Simulation summary

Compound  Symmetry  Method  Result
tetragonal lead calcium fluoride PbCaF₄  I4₁/amd  DFT-LDA  mean electron mass 0.96 m_e
Zr2PtS4Se2  P3m1  rVV10  volume 22.8 Å³/atom